Computed values

Within r2SCAN+rVV10, a surface Ta atom (bonded to 5 N, and to Cl of the adsorbate; 0.6 Å below the adsorbate-free surface's top heavy atom) beside reacted Cl2 (split into 2 × Cl (on Ta)) on adsorbate-free cubic-phase TaN(100) with structural distortion (surface coverage 0.65 nm⁻²) (remark: the thin slab distorts; the surface is metastable, as it has a lower form; other products may be lower) is found to have a shortest Ta–N bond length of 2.21 Å, a largest bonded Ta–N distance of 2.36 Å and a length of the Ta-Cl bond to the adsorbed species of 2.41 Å.